With r²SCAN, we obtain for a neutral Ga vacancy (site 1 of 3) in HfFe6Ga6 (space group Immm) (26-atom cell) an average outward displacement of the defect's nearest neighbors of -0.052 angstrom and a max. displacement of host atoms of 0.514 angstrom.
With r²SCAN, we obtain for the neutral Pd_{Ta} defect in TaPdZn2 (space group P4/mmm) (32-site supercell) an average outward displacement of the defect's nearest neighbors of -0.022 angstrom and a max. displacement of host atoms of 0.053 angstrom.
With GGA-PBEsol, we obtain for the neutral Cr_{Pd} defect (site 4 of 5) in CrPd14Te (space group P4/mmm) (32-site supercell) an average outward displacement of the defect's nearest neighbors of -0.017 angstrom and a max. displacement of host atoms of 0.072 angstrom.
With r²SCAN, we obtain for the neutral v_{V} defect in VNi2Al (space group P4/mmm) (32-site supercell) an average outward displacement of the defect's nearest neighbors of -0.018 angstrom and a max. displacement of host atoms of 0.030 angstrom.
Calculations on a neutral Sb vacancy (next to 4 Ga) in InGa3Sb4 (space group Pmm2) (32-atom cell) with r²SCAN (remark: doubtful: the cell's symmetry or starting geometry may have kept it from a lower structure) yield an average outward displacement of the defect's nearest neighbors of -0.516 angstrom and a max. displacement of host atoms of 0.808 angstrom.
Calculations on the neutral V_{Mn} defect (site 2 of 3) in Mn5Co3 (space group Cmmm) (32-site supercell) with GGA-PBEsol (remark: doubtful) yield an average outward displacement of the defect's nearest neighbors of -0.029 angstrom and a max. displacement of host atoms of 0.065 angstrom.
With rev-vdW-DF2, we obtain for the neutral S_{Pt} defect in SnPtS4 (space group P3m1) (24-site supercell) an average outward displacement of the defect's nearest neighbors of 0.084 angstrom and a max. displacement of host atoms of 0.108 angstrom.
With r²SCAN, we obtain for a neutral Al-on-Mg antisite in MgAl2GeN4 (space group I-42m) (40-atom cell) an average outward displacement of the defect's nearest neighbors of -0.133 angstrom and a max. displacement of host atoms of 0.133 angstrom.